Simulation summary

Compound, Symmetry, Case, Theory, Remark, Result
Na2Nb2Se3Te, P3m1, -, DFT (r2SCAN), -, "c13 32.10 GPa; c33 110.3 GPa; c44 35.90 GPa; ν_VRH 0.234; speed of sound (longitudinal, polycrystalline) 4.540 km s⁻¹; S-wave velocity of the polycrystalline material 2.677 km s⁻¹"
BeMg6Te7, R3, -, DFT-PBEsol, -, "c13 26.75 GPa; c33 65.06 GPa; c44 12.03 GPa; ν_VRH 0.343; speed of sound (longitudinal, polycrystalline) 3.815 km s⁻¹; S-wave velocity of the polycrystalline material 1.865 km s⁻¹"
Rb2GeBr4, I4/mmm, -, DFT-PBEsol, -, "c13 8.55 GPa; c33 35.02 GPa; c44 4.28 GPa; ν_VRH 0.313; speed of sound (longitudinal, polycrystalline) 2.799 km s⁻¹; S-wave velocity of the polycrystalline material 1.460 km s⁻¹"
V3In, P4/mmm, -, rev-vdW-DF2, -, "c13 106.2 GPa; c33 193.3 GPa; c44 72.41 GPa; ν_VRH 0.293; speed of sound (longitudinal, polycrystalline) 5.686 km s⁻¹; S-wave velocity of the polycrystalline material 3.077 km s⁻¹"
Rn, P63/mmc, -, vdW-DF3-opt2, -, c13 1.90 GPa; c33 9.14 GPa; c44 2.08 GPa; ν_VRH 0.263
Mg2TiCd, P4/mmm, -, SG4, -, c13 50.46 GPa; c33 92.88 GPa; c44 56.31 GPa; ν_VRH 0.314
Nb2Ga, I4/mmm, -, DFT (r2SCAN), -, "c13 113.4 GPa; c33 275.5 GPa; c44 57.91 GPa; ν_VRH 0.325; speed of sound (longitudinal, polycrystalline) 5.575 km s⁻¹; S-wave velocity of the polycrystalline material 2.842 km s⁻¹"
molybdenum disulfide, R-3m, lattice fixed to that of NbS2, rVV10, -, c13 4.90 GPa; c33 38.63 GPa; c44 6.87 GPa; ν_VRH 0.188
Ca3MgC4N8, R-3m, -, hybrid DFT (HSE06), -, c13 53.83 GPa; c33 237.5 GPa; c44 10.65 GPa; ν_VRH 0.352
Ti2Mn2Ir2GaAl, P-4m2, -, DFT (r2SCAN), doubtful, c13 137.8 GPa; c33 172.8 GPa; c44 112.0 GPa; highest spin magnetic moment among all atomic sites 3.560 μ_B; orbital magnetic moment of the most magnetic element 0.051 μ_B; ν_VRH 0.352
CaYSe2, R-3m, -, DFT-PBEsol, -, "c13 49.27 GPa; c33 104.3 GPa; c44 58.55 GPa; ν_VRH 0.246; speed of sound (longitudinal, polycrystalline) 4.973 km s⁻¹; S-wave velocity of the polycrystalline material 2.888 km s⁻¹"
RuCuAl2, P4/mmm, -, WC, -, "c13 123.5 GPa; c33 247.2 GPa; c44 111.8 GPa; ν_VRH 0.271; speed of sound (longitudinal, polycrystalline) 6.494 km s⁻¹; S-wave velocity of the polycrystalline material 3.638 km s⁻¹"
MgAu2CoC, P4/mmm, -, hybrid DFT (HSE06), "doubtful: the run may have ended in a false, metastable or unconverged electronic or spin state", c13 62.71 GPa; c33 240.6 GPa; c44 16.07 GPa
Ba2NiO3F, P4/nmm, -, DFT-PBEsol, -, "c13 61.62 GPa; c33 137.2 GPa; c44 33.42 GPa; highest spin magnetic moment among all atomic sites 0.622 μ_B; ν_VRH 0.307; speed of sound (longitudinal, polycrystalline) 4.920 km s⁻¹"
VNi, P4/mmm, -, hybrid DFT (HSE06), -, "c13 149.2 GPa; c33 392.6 GPa; c44 133.1 GPa; ν_VRH 0.322; speed of sound (longitudinal, polycrystalline) 6.661 km s⁻¹; S-wave velocity of the polycrystalline material 3.413 km s⁻¹"
Y2PtZn, P4/mmm, -, hybrid DFT (HSE06), -, "c13 57.76 GPa; c33 127.0 GPa; c44 39.27 GPa; ν_VRH 0.293; speed of sound (longitudinal, polycrystalline) 4.094 km s⁻¹; S-wave velocity of the polycrystalline material 2.215 km s⁻¹"